Calculated properties

| compound | symmetry | system | functional | remark | result | experiment |
|---|---|---|---|---|---|---|
| MoWN$_{2}$ | P3m1 | 6% unlike-species pairs, P3m1 ordering | PBEsol | - | density of states within about 0.4 eV of the Fermi energy 0.368 states/eV per atom; energy per atom referenced to the P3m1-ordered phase with 12% unlike pairs 2.850 meV atom⁻¹ | - |
| MoWNb$_{2}$S$_{8}$ | Pmm2 | +1% [100] uniaxial strain | PBE+D3(BJ) | doubtful | density of states within about 0.4 eV of the Fermi energy 0.441 states/eV per atom | - |
| NbInC$_{2}$ | P3m1 | 38% unlike-species pairs, P3m1 ordering | PBEsol | - | density of states within about 0.4 eV of the Fermi energy 0.178 states/eV per atom; energy relative to the ordered P63mc structure 40.44 meV atom⁻¹ | - |
| Al$_{10}$MoW | P312 | under 4 GPa | PBE | - | density of states within about 0.4 eV of the Fermi energy 0.186 states/eV per atom | - |
| Ni$_{2}$Co$_{3}$Si$_{10}$ | R$\bar{3}$m | -1% [1$\bar{1}$00] uniaxial strain | PBEsol | - | density of states within about 0.4 eV of the Fermi energy 0.232 states/eV per atom; ΔE vs. the undeformed cell 0.787 meV atom⁻¹; stress along the uniaxial loading direction (positive for tension) -2.125 GPa | - |
| CdSn5Se6 | Cmm2 | - | rVV10 | - | density of states within about 0.4 eV of the Fermi energy 0.176 states/eV per atom | - |
| Ni$_{9}$Pt$_{2}$Fe | Cmmm | +1.5% (001) biaxial strain | PBE | - | density of states within about 0.4 eV of the Fermi energy 1.297 states/eV per atom; spin polarisation near the Fermi level -56.84 %; maximum site-projected spin moment 2.921 Bohr magnetons; ΔE vs. the undeformed cell 3.470 meV atom⁻¹; direction-averaged in-plane stress σ$_{ip}$ (positive for tension) 3.088 GPa | - |
| Al$_{2}$V$_{3}$N | P4$_{1}$32 | - | PBE | - | density of states within about 0.4 eV of the Fermi energy 0.593 states/eV per atom | - |
| Al$_{2}$W$_{3}$Ti$_{3}$C$_{4}$ | P$\bar{3}$m1 | - | PW91 | - | density of states within about 0.4 eV of the Fermi energy 0.361 states/eV per atom | - |
| NiCoFe$_{2}$ | Pmma | +2% (010) biaxial strain | PBEsol | - | density of states within about 0.4 eV of the Fermi energy 1.147 states/eV per atom; spin polarisation near the Fermi level -31.01 %; maximum site-projected spin moment 2.566 Bohr magnetons; ΔE vs. the undeformed cell 1.835 meV atom⁻¹; direction-averaged in-plane stress σ$_{ip}$ (positive for tension) 1.493 GPa | - |
| Sr3Co2O5Cl2 | I4/mmm | -1.5% uniaxial strain along [110] | PBE+D3(BJ) | - | density of states within about 0.4 eV of the Fermi energy 0.572 states/eV per atom; spin polarisation near the Fermi level -66.97 %; ΔE vs. the undeformed cell 1.855 meV atom⁻¹; stress along the uniaxial loading direction (positive for tension) -2.647 GPa | - |
| CPb$_{3}$ | Pm | - | r²SCAN | - | density of states within about 0.4 eV of the Fermi energy 0.365 states/eV per atom | - |
| AlMn$_{7}$Sc$_{4}$ | P$\bar{3}$m1 | [11$\bar{2}$0] axis strained by -3%, remaining dimensions unchanged | SCAN | - | density of states within about 0.4 eV of the Fermi energy 0.981 states/eV per atom | - |
| Zn$_{3}$Cd$_{3}$S$_{5}$Se | Pmm2 | under 4 GPa | PBEsol | doubtful | density of states within about 0.4 eV of the Fermi energy 0.114 states/eV per atom | - |
| InAuMn$_{2}$ | P4/mmm | - | LDA | - | density of states within about 0.4 eV of the Fermi energy 0.655 states/eV per atom; maximum site-projected spin moment 3.547 Bohr magnetons | - |
| BaHfIr₆Si₄ | P6/mmm | - | PBE | doubtful | density of states within about 0.4 eV of the Fermi energy 0.356 states/eV per atom | - |
| C14 Mn$_{2}$Ti | - | -2.25% (0001) biaxial strain | PBEsol | - | density of states within about 0.4 eV of the Fermi energy 1.234 states/eV per atom; ΔE vs. the undeformed cell 15.95 meV atom⁻¹; direction-averaged in-plane stress σ$_{ip}$ (positive for tension) -9.266 GPa | - |
| Al$_{3}$Co | P4$_{2}$/mnm | - | PBE | - | density of states within about 0.4 eV of the Fermi energy 0.316 states/eV per atom | - |
| CuLaSrO$_{4}$ | Cmmm | -2.4% (001) biaxial strain, out-of-plane dimension fixed | r²SCAN | - | density of states within about 0.4 eV of the Fermi energy 0.239 states/eV per atom; ΔE vs. the undeformed cell 17.58 meV atom⁻¹; direction-averaged in-plane stress σ$_{ip}$ (positive for tension) -9.079 GPa | - |
| AuMn | Pm$\bar{3}$m | - | vdW-DF | - | density of states within about 0.4 eV of the Fermi energy 0.623 states/eV per atom; maximum site-projected spin moment 4.197 Bohr magnetons | AuMn (phase not stated): ordered moment = 4.6 μB (for Mn, neutron diffraction) |
| MoHfN$_{2}$ | P3m1 | - | SCAN | - | density of states within about 0.4 eV of the Fermi energy 0.379 states/eV per atom | - |
| Ti2NbCo9 | Cmmm | +1.2% uniaxial strain along [100] | PBEsol | - | density of states within about 0.4 eV of the Fermi energy 1.327 states/eV per atom; ΔE vs. the undeformed cell 1.555 meV atom⁻¹; stress along the uniaxial loading direction (positive for tension) 3.995 GPa | - |
| Mn$_{3}$LaSi$_{2}$ | P6/mmm | treated as non-magnetic | LDA | - | density of states within about 0.4 eV of the Fermi energy 1.547 states/eV per atom; ΔE vs. FM start 235.2 meV per Mn atom | - |
| Ni$_{2}$PtFe$_{9}$ | P4/mmm | - | PBEsol | - | density of states within about 0.4 eV of the Fermi energy 1.038 states/eV per atom; spin polarisation near the Fermi level -44.43 %; maximum site-projected spin moment 2.679 Bohr magnetons | - |